monoclinic LaSc3I4Br4 (Cm) by vdW-DF-C09 (remark: doubtful: the cell and its end members may not have kept one structure) → ΔH_mix relative to ScIBr (P21/m) and LaIBr (P21/m) 25.38 meV/atom
tetragonal Fe3Co3Pt2Ni2 (P4mm) by EAM (force field) (remark: doubtful: it relaxed to a cell whose proportions differ from the given one's by over 8%) → stiffness matrix element C44 114.3 GPa, Poisson's ratio (Voigt–Reuss–Hill average) 0.368, longitudinal wave speed cL in a polycrystal 4.772 km/s, polycrystalline shear wave velocity 2.184 km/s, Debye temperature derived from elastic moduli 323.3 K
epsilon1-Cu3Ge (Pmmn) by SevenNet-0 (machine-learned potential) → E_form -0.01 eV/atom
tetragonal FeCo4 (I4/m), (110) facet, 13.2 Å thick film by HSE06 hybrid DFT → net spin moment 2.22 Bohr magnetons per atom
Zr2Te (C2/m), (100) surface, 7.6 Å film by DFT (PBEsol) → surface energy per unit area 0.90 J m⁻²
SrLaAsS (R3m), (11-20) surface, 6.5 Å film by DFT (PBEsol) → electron affinity 3.10 eV
V4Ru4Ni5 (I4/m), (101) surface, 10.4 Å film by HSE06 hybrid DFT → computed bandgap energy 0.00 eV
cubic Ca3SbBr3 (Pm-3m) by HSEsol → onset of the high-absorption region (α ≥ 10/μm) 2.819 eV, optical reflectance for 589 nm light 16.29 %, optical constant n at 589 nm 2.353, imaginary part of the refractive index at 589 nm 0.000, optical constant n at 193 nm 1.675, imaginary part of the refractive index at 193 nm 0.906